{"compound": "orthorhombic LaScO₃(100)/cubic KZnF₃(110) heterostructure", "method": "r2SCAN+rVV10 with HSE06 band edges", "valence offset (film less substrate) [eV]": 1.60, "conduction offset (film less substrate) [eV]": 1.07}